First-principles data

## Sm3Ni4Si4I (I-4m2)
r²SCAN results
mean surface energy of the equilibrium shape: 0.72 J/m²
share of the equilibrium shape on its main form of face: 60 %
flatness of the equilibrium shape: 3.41
elongation of the equilibrium shape: 1
sphericity of the equilibrium shape: 0.73
formation energy of a 5 nm particle: -0.759 eV per atom

## geikielite (magnesium titanate)
r2SCANh results
formation energy: -3.27 eV per atom
measured: formation enthalpy = -375.8 kcal/mol (geikielite)

## Pb2CdS3 (#12)
r2SCAN+rVV10 results
density: 7.17 g/cm³
energy above competing phases: 29 meV/atom
cohesive energy: 3.47 eV/atom

## SrLaIr4 (#166)
r²SCAN results
bulk modulus: 167 GPa

## MgSi(BO3)2 (R-3)
r²SCAN results
shear modulus: 119 GPa
Young's modulus: 293 GPa

## VS2 (P-3m1)
rev-vdW-DF2 results
volume: 16.7 Å³ per atom

## ZnBeS2 (Pna21), (120) surface
r²SCAN results
surface energy: 0.56 J/m²

## MnPd2 (#62)
r²SCAN results
volume: 14.8 Å³ per atom

## FeGaAlSe4 (#156), neutral V_Ga, Ga-rich regime
r²SCAN results
formation energy: 0.81 eV

## Cs2ZnSnS4 (#70)
r2SCAN+rVV10 results
shear modulus: 8 GPa
Young's modulus: 21 GPa

## Cr3Te4 (P-3m1)
r2SCAN+rVV10 results
density: 6.40 g/cm³
energy above competing phases: 49 meV/atom
cohesive energy: 3.44 eV/atom
states at Fermi level: 0.25 per eV per atom

## Ba3GeO (R-3c)
r2SCAN+rVV10 results
density: 5.47 g/cm³
energy above competing phases: -30 meV/atom
cohesive energy: 4.28 eV/atom